r2SCAN+rVV10 predicts that C16H13N3S2 (#4) has a CBM effective mass of 4.90 mₑ.
r2SCAN gives Lu6Si4O17 (#13) an electron effective mass m_e* at 2° from c of 0.48 mₑ, a conduction-band effective mass 2° off the bc-plane normal of 0.51 mₑ and an electron effective mass m_e* along the b direction of 0.52 mₑ.